First-principles data

## Sc4Rh2AuCu (space group No. 166), (10-10)-oriented surface, slab thickness = 6.6 Å
HISS results
calculated band gap: 0.0 eV

## NaCdSbS3 (space group No. 15), (110)-oriented surface, slab thickness = 8.5 Å
r2SCAN meta-GGA results
calculated band gap: 0.8 eV

## KGeCl3 (space group No. 2), neutral Cl vacancy (V_Cl) (4-fold site), 30-atom supercell, referenced to the pure elements
DFT-LDA results
remark: doubtful: it includes the strain energy of another functional's geometry
defect formation energy: 3.0 eV

## Rh (space group No. 225), substitutional Gd (Gd_Rh), site fraction 1/27
HSE06 hybrid DFT results
substitution energy: -0.7 eV